Computed values

crystal	system	method	remark	reaction energy for uptake of the ligand [eV]
(0001) surface of fluorinated α-Al₂O₃, 15.3 F atoms/nm²	reaction Al(CH3COO)* + F* + CH3COOH(g) → Al(CH3COO)2* + HF(g) at a top Al atom (originally bonded to 3 O and 3 F), 1.37 nm² surface cell	ωB97M-V//r2SCAN+rVV10	not checked against measurements	0.61
six-coordinate site of α-AlF₃(011̄2)	reaction Al(CH3)2* + F* + Al(CH3)3(g) → Al(CH3)3* + AlF(CH3)2(g) at a top Al atom (originally bonded to 6 F), 1.92 nm² surface cell	ωB97M-V//r2SCAN+rVV10	not checked against measurements	0.65
LaCl₃(101̄0) slab	reaction La* + DME(g) → La(DME)* (DME = 1,2-dimethoxyethane) at a top La atom (originally bonded to 8 Cl), 1.96 nm² surface cell	ωB97M-V//r2SCAN+rVV10	not checked against measurements	-1.40
CuBr(110)	reaction Cu(py)* + pyridine(g) → Cu(py)2* (py = pyridine) at a top Cu atom (originally bonded to 3 Br), 1.78 nm² cell	HSE06-D3(BJ)//r2SCAN+rVV10	not checked against measurements; the whole slab distorted, so it may not be the real surface	-0.27
clean (011̄2)-oriented α-Fe₂O₃ slab	reaction Fe* + CH3OH(g) → Fe(OCH3)* + H* (on O) at a top Fe atom (originally bonded to 5 O), 1.35 nm² surface cell	RPBE//r2SCAN+rVV10	not checked against measurements	-0.35
(111) surface of β-PbF₂	reaction Pb* + F* + HCl(g) → PbCl* + HF(g) at a top Pb atom (originally bonded to 7 F), 1.35 nm² surface cell	r2SCAN+rVV10	not checked against measurements; may include a rearrangement of the surface	-0.44
HfF₄(1̄11) slab	reaction Hf(hfac)* + F* + Hhfac(g) → Hf(hfac)2* + HF(g) at a top Hf atom (originally bonded to 6 F), 1.78 nm² surface cell	RPBE//r2SCAN+rVV10	not checked against measurements	0.67
CuCl₂(001) slab	reaction Cu* + Cl* + Hacnac(g) → Cu(acnac)* + HCl(g) (acnac = 4-iminopent-2-en-2-olate) at a top Cu atom (originally bonded to 4 Cl), 1.67 nm² surface cell	r2SCAN+rVV10	not checked against measurements; a lower magnetic state may exist	0.96
amorphous-phase HfOF₂	reaction Hf* + F* + HNMe2(g) → Hf(NMe2)* + HF(g) at a top Hf atom (originally bonded to 6 F), 1.39 nm² surface cell	HSE06-D3(BJ)//r2SCAN+rVV10	not checked against measurements; one site of one small amorphous model	0.74
InF₃(011̄2) slab	reaction In(PEt3)* + PEt3(g) → In(PEt3)2* at a top In atom (originally bonded to 6 F), 1.17 nm² surface cell	HSE06-D3(BJ)//r2SCAN+rVV10	not checked against measurements; a state may be metastable; crowded by its periodic images	-0.44
(1̄11) surface of β-ZrF₄	reaction ZrBr3* + F* + HBr(g) → ZrBr4* + HF(g) at a top Zr atom (originally bonded to 6 F), 1.80 nm² surface cell	r2SCAN+rVV10	not checked against measurements; a state may be metastable	0.86
GaN(0001):Cl (3 Cl per 4 top Ga)	reaction Ga(OH)* + Cl* + H2O(g) → Ga(OH)2* + HCl(g) at a top Ga atom (originally bonded to 3 N and 2 Cl), 1.05 nm² surface cell	RPBE//r2SCAN+rVV10	not checked against measurements; the polar slab has an unscreened field	0.17
CoCl₂ (101̄4) with one CoCl₂ unit added	reaction Co* + NMe3(g) → Co(NMe3)* at the added Co atom (originally bonded to 4 Cl), 1.49 nm² surface cell	rev-vdW-DF2//r2SCAN+rVV10	not checked against measurements	-1.88
bare NiO(100)	reaction NiCl2* + NH3(g) → NiCl2(NH3)* at a top Ni atom (originally bonded to 5 O), 1.38 nm² cell	HSE06-D3(BJ)//r2SCAN+rVV10	not checked against measurements	-0.99
5-fold site on the GaF₃(011̄2) surface	reaction Ga* + F* + Hdmae(g) → Ga(dmae)* + HF(g) (dmae = 2-dimethylaminoethoxide) at a top Ga atom (originally bonded to 5 F), 2.01 nm² surface cell	RPBE//r2SCAN+rVV10	not checked against measurements	0.04
fluorinated (1̄11) surface of monoclinic ZrO₂ with 18.0 F atoms per nm²	reaction Zr(OH)* + F* + H2O(g) → Zr(OH)2* + HF(g) at a top Zr atom (originally bonded to 6 F; already out on the surface, 6.4 Å from its lattice site), restructured surface, 1.33 nm² supercell	r2SCAN+rVV10	not checked against measurements; a state may be metastable; includes a rearrangement of the surface; the surface has many rebuilt forms, and lower ones may exist; the surface is metastable, as it has a lower form	0.09
LiF(100)	reaction Li* + N2H4(g) → Li(N2H4)* at a top Li atom (originally bonded to 5 F), 1.18 nm² cell	RPBE//r2SCAN+rVV10	not checked against measurements	-0.03